Calculated properties

## CsCl-type RhTi, r2SCAN structure
HSE06 hybrid DFT results
remark: the lattice has imaginary phonons at 295 K in one or more functionals
mean Fermi velocity: 4.97 ×10⁵ m/s